According to DFT-r2SCAN, a Ga atom (bonded to 4 O; 3.48 Å from the defect) at an O vacancy holding one H (charge -1; as H on metal; the missing O was bonded to 1 In, 2 Ga and 1 Zn; nearest metals Ga at 1.9 Å, Ga at 2.2 Å, In at 2.3 Å, Ga at 2.9 Å and Zn at 3.0 Å) in low-density a-InGaZnO4 model with ρ = 4.75 g·cm⁻³ (remark: such values missed their lab check; a learned potential made the glass; metals trap two of the electrons, and in HSE06 such forms are almost never as stable as charge +1; the sign means little, as η is near 1) has a quadrupole interaction constant C_Q of the ⁷¹Ga nucleus of 11.8 MHz and a ηQ of 1.

At the LAK on r2SCAN geometries level, a Ga atom (bonded to 5 O at 1.88 to 1.98 Å) in non-crystalline Ga2O3 (defect-free quenched configuration #1) (remark: such values missed their lab check; a learned potential made the glass; the sign means little, as η is near 1) shows a quadrupole interaction constant C_Q of the ⁷¹Ga nucleus of -18.2 MHz.